Simulation summary

Compound & Functional & Remark & Zn_Al–V_Al pair migration barrier [eV] \\
\hline
transgranular (lattice) diffusion of Zn in fcc Al & r²SCAN & this method missed its lab check & 0.71 \\